At the HSE06 ΔSCF level, a Si atom (bonded to 2 O at 1.61 to 1.62 Å and 2 Si at 2.30 to 2.33 Å; bonded to the added O; 1.1 Å into the Si from the interface) at interstitial O (charge 0; 0.7 Å into the Si from the interface) in a stack of SiO2-on-silicon system with (110) substrate orientation (remark: atoms' shifts narrowly missed their lab check; one small model of the interface; the frozen core made Si's shifts 12% too large in test molecules) shows a Si 2p chemical shift relative to the same atom in the absence of the defect of 0.46 eV.